First-principles data

Crystal & Symmetry & System & Theory & Remark & Result \\
\hline
trigonal Fe$_7$Ni$_2$ & P$\bar{3}$m1 & +1.2% biaxial strain in the (0001) plane & rVV10 & - & density of states within about 0.2 eV of the Fermi level 1.139 states/eV per atom; spin polarisation near the Fermi level -68.17 %; largest spin moment on one atom 2.719 μB; magnetocrystalline anisotropy (positive for an easy axis) -0.018 meV/atom; magnetocrystalline anisotropy per volume (positive for an easy axis) -0.243 MJ/m³; orbital moment of the most magnetic element 0.059 μB \\
orthorhombic AgTa$_2$ & Fmmm & - & vdW-DF-cx & - & density of states within about 0.2 eV of the Fermi level 0.668 states/eV per atom; mean Fermi velocity 4.578 10⁵ m/s \\
RhCo4Ni & P3m1 & - & PBEsol & - & density of states within about 0.2 eV of the Fermi level 1.076 states/eV per atom; spin polarisation near the Fermi level -41.34 %; largest spin moment on one atom 1.778 μB; orbital moment of the most magnetic element 0.078 μB \\
Sc2MnAuC & P4/mmm & - & HSE06 & not the ground state & density of states within about 0.2 eV of the Fermi level 0.256 states/eV per atom; spin polarisation near the Fermi level 40.54 % \\
tetragonal Co$_6$SbSi & P4/mmm & -0.75% uniaxial strain along [001] & r2SCAN & - & density of states within about 0.2 eV of the Fermi level 0.932 states/eV per atom; spin polarisation near the Fermi level -70.21 %; largest spin moment on one atom 1.839 μB \\
Ni3P & P6322 & - & LDA & - & density of states within about 0.2 eV of the Fermi level 0.400 states/eV per atom \\
Ca5PdAg4 & P4/mmm & +1% uniaxial strain along [100], other dimensions held & MS-B86bl & - & density of states within about 0.2 eV of the Fermi level 0.571 states/eV per atom \\
monoclinic NiSbSe$_4$ & C2/m & - & MS-B86bl & - & density of states within about 0.2 eV of the Fermi level 0.605 states/eV per atom \\